{"compound": "Pb7Nb10", "space_group": "P-31m", "method": "optB86b-vdW", "density of states N(E) averaged over approximately E_F ± 0.4 eV [states/eV per atom]": 0.669}
{"compound": "GaAg6Mg5", "space_group": "Immm", "method": "HSE06 hybrid DFT", "density of states N(E) averaged over approximately E_F ± 0.4 eV [states/eV per atom]": 0.238}